Simulation summary

When an O atom (bonded to 1 In and 3 Zn; 3.72 Å from the defect) at interstitial H (charge +1; as a hydroxyl; nearest metals Zn at 2.3 Å, Ga at 2.4 Å, In at 2.5 Å, In at 2.8 Å and Zn at 3.0 Å) in non-crystalline InGaZnO4 formed by cooling at 3 kelvin per picosecond is calculated with HSE06 on r2SCAN geometries (remark: such values missed their lab check; a learned potential made the glass; includes a lasting rearrangement of the glass), the quadrupole coupling C_Q of ¹⁷O is -3.07 MHz.

When an O atom (bonded to 1 In and 2 Ga at 1.85 to 2.10 Å) in amorphous In-Ga-Zn oxide (In:Ga:Zn = 2:2:1) (defect-free, quenched sample 3) is calculated with r2SCAN with semicore states (remark: such values missed their lab check; a learned potential made the glass), the quadrupole coupling C_Q of ¹⁷O is 5.42 MHz.

When an O atom (bonded to 1 In and 2 Zn; 4.00 Å from the defect) at interstitial H (charge +1; as a hydroxyl; nearest metals Ga at 2.5 Å, In at 2.6 Å, Zn at 2.7 Å, Ga at 2.9 Å and Ga at 3.3 Å) in amorphous In-Ga-Zn-O (In:Ga:Zn = 1:3:2) is calculated with LAK on r2SCAN geometries (remark: such values missed their lab check; a learned potential made the glass), the quadrupole coupling C_Q of ¹⁷O is 4.02 MHz.

We ran r²SCAN on an O atom (bonded to 3 In; 3.48 Å from the defect) at interstitial H (charge -1; as a hydroxyl; nearest metals Zn at 2.5 Å, Zn at 2.6 Å, In at 2.6 Å, In at 2.8 Å and Ga at 2.8 Å) in amorphous In-Ga-Zn-O (In:Ga:Zn = 2:1:1) (remark: such values missed their lab check; a learned potential made the glass; metals trap two of the electrons, and in HSE06 such forms are almost never as stable as charge +1; includes a lasting rearrangement of the glass) and found that its quadrupole coupling C_Q of ¹⁷O is 4.91 MHz and its field-gradient asymmetry η is 0.40.

We ran HSE06 on r2SCAN geometries on an O atom (neighbours In at 2.11 Å (which has 5 O), In at 2.23 Å (6 O), In at 2.25 Å (5 O), In at 2.42 Å (5 O); 2.62 Å from the defect) at an O vacancy (charge 0; the missing O was bonded to 3 In; nearest metals In at 1.8 Å, In at 1.8 Å, In at 3.0 Å, In at 3.2 Å and In at 3.5 Å) in amorphous In-Ga-Zn-O (In:Ga:Zn = 10:1:1) (remark: such values missed their lab check; a learned potential made the glass) and found that its quadrupole coupling C_Q of ¹⁷O is 3.91 MHz and its field-gradient asymmetry η is 0.20.

When an O atom (bonded to 4 In at 2.11 to 2.44 Å) in amorphous form of In2O3 (undefected host, quenched structure no. 4) is calculated with LAK on r2SCAN geometries (remark: such values missed their lab check; a learned potential made the glass), the quadrupole coupling C_Q of ¹⁷O is -2.71 MHz.

When an O atom (bonded to 2 In and 2 Zn; 3.68 Å from the defect) at interstitial H (charge -1; as a hydroxyl; nearest metals In at 2.3 Å, Zn at 2.4 Å, Zn at 2.6 Å, In at 2.7 Å and Zn at 2.7 Å) in a-InZnO (In:Zn = 1:3) is calculated with HSE06 on r2SCAN geometries (remark: such values missed their lab check; a learned potential made the glass; it may ionize in a larger cell; metals trap two of the electrons, and in HSE06 such forms are almost never as stable as charge +1; the sign means little, as η is near 1), the quadrupole coupling C_Q of ¹⁷O is -1.69 MHz.

We ran HSE06 on r2SCAN geometries on an O atom (bonded to 1 In, 1 Ga and 1 Zn; 3.23 Å from the defect) at interstitial H (charge -1; as H on metal; nearest metals Ga at 1.6 Å, Ga at 2.4 Å, Zn at 2.4 Å, Zn at 2.9 Å and In at 3.2 Å) in amorphous In-Ga-Zn-O (In:Ga:Zn = 5:1:6) (remark: such values missed their lab check; a learned potential made the glass; usually not the lowest form at this charge) and found that its quadrupole coupling C_Q of ¹⁷O is 5.29 MHz.

When an O atom (bonded to 1 Ga and 3 Zn; 2.69 Å from the defect) at an O vacancy holding one H (charge +1; as H on metal; the missing O was bonded to 1 In, 2 Ga and 1 Zn; nearest metals Ga at 1.8 Å, Zn at 1.9 Å, In at 2.6 Å, Ga at 2.9 Å and Ga at 3.3 Å) in amorphous In-Ga-Zn-O (In:Ga:Zn = 1:3:6) is calculated with LAK on r2SCAN geometries (remark: such values missed their lab check; a learned potential made the glass; includes a lasting rearrangement of the glass), the quadrupole coupling C_Q of ¹⁷O is -2.43 MHz.